First-principles data

PBEsol run on La2Ni3 (space group Cmce) finished: energy of formation = -0.32 eV/atom
TPSS run on Al6Ag2As3PTe4 (space group Fmm2) (remark: doubtful: it includes the strain energy of another functional's geometry) finished: energy of formation = -0.38 eV/atom
r2SCAN+rVV10 run on ordered W0.5Mo0.5Te2 (space group Cmm2), ultrathin sheet, 1 layer finished: energy of formation = -0.11 eV/atom
PET-OMat-S (machine-learned potential) run on Ti2Cu3Si (space group P63/mmc) finished: energy of formation = -0.32 eV/atom
PBEsol run on W2O3I4 (space group C2/m), sheet, 1 layer (remark: doubtful: it includes the strain energy of another functional's geometry) finished: energy of formation = -1.27 eV/atom
MACE-MPA-0+D3(BJ) (machine-learned potential) run on BiCa2PO6 (space group Cmc21) finished: energy of formation = -2.76 eV/atom
PBEsol run on PtCsF6 (space group R-3m) finished: energy of formation = -1.79 eV/atom
MACE-MPA-0 (machine-learned potential) run on SnAsSe3 (space group P63mc) (remark: doubtful: it includes the strain energy of another functional's geometry) finished: energy of formation = -0.23 eV/atom
rVV10 run on PtNi4U (space group R3m) finished: energy of formation = -0.36 eV/atom
r2SCAN run on PtAg2Cu4 (space group R3m) finished: energy of formation = 0.03 eV/atom
HSE06 run on InZn5Zr6 (space group Immm) (remark: doubtful: it includes the strain energy of another functional's geometry) finished: energy of formation = -0.28 eV/atom
PET-OMat-S+D3(BJ) (machine-learned potential) run on Hg6CdSeTe2S4 (space group Cm) finished: energy of formation = -0.21 eV/atom
r2SCAN+rVV10 run on Cu3CaSi4O12 (space group Im-3) finished: energy of formation = -2.31 eV/atom
OFR2 run on TiFeCoSn (space group F-43m) (remark: doubtful: it includes the strain energy of another functional's geometry) finished: energy of formation = -0.31 eV/atom
MACE-MPA-0 (machine-learned potential) run on RhSrBaO3 (space group C2/m) finished: energy of formation = -2.11 eV/atom
rev-vdW-DF2 run on NbMo2TiTe8 (space group Pmm2) finished: energy of formation = -0.36 eV/atom
r2SCAN+SOC run on TaSn2 (space group I4/mcm) finished: energy of formation = 0.04 eV/atom
r2SCAN+rVV10 run on PbCdBaSrTe4 (space group P-1) (remark: doubtful: it includes the strain energy of another functional's geometry) finished: energy of formation = -1.17 eV/atom
PBEsol run on VGaO2 (space group R-3m) finished: energy of formation = -1.80 eV/atom
MACE-MPA-0 (machine-learned potential) run on NbTaN (space group Cm) finished: energy of formation = -0.89 eV/atom
HSE06 run on In2Ca4O (space group I41/amd) (remark: doubtful: it includes the strain energy of another functional's geometry) finished: energy of formation = -1.14 eV/atom
rVV10 run on ordered MoS0.5SeTe0.5 (space group Cm), ultrathin sheet, 1 layer finished: energy of formation = -0.48 eV/atom
optB86b-vdW run on AuLaSTe (space group R-3m), ultrathin sheet, 1 layer (remark: doubtful: it includes the strain energy of another functional's geometry) finished: energy of formation = -1.22 eV/atom
PET-OMat-S (machine-learned potential) run on VTiC (space group I41md) finished: energy of formation = -0.55 eV/atom